First-principles data

When NiNb in R-3m, No. 166 is calculated with r2SCAN, the average Bader volume of Nb is 15.1 Å^3 and the average Bader volume of Ni is 13.0 Å^3.